[PBEsol ΔSCF on HSE06 geometries] HfO2 on Si(001), O atom (bonded to 3 Hf at 1.95 to 2.78 Å; 2.6 Å from the defect's centre; 7.2 Å into the amorphous HfO2 from the interface) at an O vacancy (charge +2; 5.3 Å into the amorphous HfO2 from the interface) in a stack (remark: atoms' shifts narrowly missed their lab check; one small model of the interface; includes a wider rearrangement of the stack; atoms move off their sites; the defect has rebonded away from its first site): O 1s binding energy shift arising from final-state effects, relative to the average line inside the amorphous HfO2 in the absence of the defect = -0.07 eV
[PBEsol ΔSCF on HSE06 geometries] a-Al2O3 on a-SiO2, O atom (bonded to 3 Al at 1.78 to 1.80 Å; 2.3 Å from the defect's centre; 2.8 Å into the amorphous Al2O3 from the interface) at an O vacancy (charge +1; spin moment 1 μB; 2.6 Å into the amorphous Al2O3 from the interface) in a stack (remark: atoms' shifts narrowly missed their lab check; one small model of the interface): O 1s binding energy shift arising from final-state effects, relative to the average line inside the amorphous Al2O3 in the absence of the defect = -0.12 eV